Computed values

rutile TiO2 with 1 In for Ti and 1 P for Ti in 16 formula units, lowest arrangement found, stress-free, space group Cm, the ideal rutile cell's axes a ≤ b by DFT (LDA) (remark: not checked against measurements; the cell is polar, so this may be a frozen ferroelectric's response; undoped rutile TiO2 comes out much too soft; includes local shifts around the defects) => ionic polarization from formal charges 8.7 μC/cm²
TiO2:Sc,Sb (rutile, 1 Sc_Ti + 1 Sb_Ti in 16 f.u.), lowest-energy supercell configuration found, free of stress, orthorhombic Fmm2, axes of the undistorted rutile cell, a ≤ b by r2SCAN+rVV10 (remark: not checked against measurements; functionals disagree on whether it's polar; the cell is polar, so this may be a frozen ferroelectric's response; its symmetry isn't settled; undoped rutile TiO2 comes out much too soft; includes local shifts around the defects) => ionic polarization from formal charges 3.6 μC/cm²
perovskite-phase BaTiO3 with 1 indium and 1 niobium co-substituted for titanium in every 8 formula units, minimum-energy configuration among those sampled, fully optimized, Cm symmetry, a ≤ b ≤ c in pseudocubic notation by DFT (LDA) (remark: not checked against measurements; the cell is polar, so this may be a frozen ferroelectric's response; includes local shifts around the defects) => ionic polarization from formal charges 17.0 μC/cm²
perovskite CaTiO3 with 1 Pb for Ca in 8 formula units, stress-free, space group Pm, pseudocubic axes a ≤ b ≤ c by r2SCAN+rVV10 (remark: not checked against measurements; the perovskite cell's tilts and polarity may come from its cation order; the cell is polar, so this may be a frozen ferroelectric's response; includes local shifts around the defects) => ionic polarization from formal charges 10.6 μC/cm²
perovskite-phase BaTiO3 with 1 scandium and 1 niobium co-substituted for titanium in every 8 formula units, minimum-energy configuration among those sampled, fully optimized, Cm symmetry, a ≤ b ≤ c in pseudocubic notation by r2SCAN+rVV10 (remark: not checked against measurements; the cell is polar, so this may be a frozen ferroelectric's response; includes local shifts around the defects) => ionic polarization from formal charges 19.3 μC/cm²
TiO2:Y,Sb (rutile, 1 Y_Ti + 1 Sb_Ti in 16 f.u.), most stable configuration found, cell and ions fully relaxed, Cm symmetry, ideal rutile axes (a ≤ b) by DFT-PBEsol (remark: not checked against measurements; the rutile cell can't hold a distortion that may lower it; functionals disagree on how polar it is; the cell is polar, so this may be a frozen ferroelectric's response; undoped rutile TiO2 comes out much too soft; includes local shifts around the defects) => ionic polarization from formal charges 11.8 μC/cm²
anatase polymorph of TiO2 with substitution of 1 Ti by Bi and 1 O by F in every 16 formula units, stress-free P1 structure, lowest-energy arrangement identified, parent anatase axes, a ≤ b by DFT (LDA) (remark: not checked against measurements; functionals give different space groups; the cell is polar, so this may be a frozen ferroelectric's response; includes local shifts around the defects) => ionic polarization from formal charges 3.3 μC/cm²
BaTiO3–CaTiO3 perovskite superlattice with (111) orientation, 1 then 1 cation planes, unstressed, s.g. R3, a ≤ b ≤ c in pseudocubic axes by r2SCAN+rVV10 (remark: not checked against measurements; the cell is polar, so this may be a frozen ferroelectric's response) => ionic polarization from formal charges 30.5 μC/cm²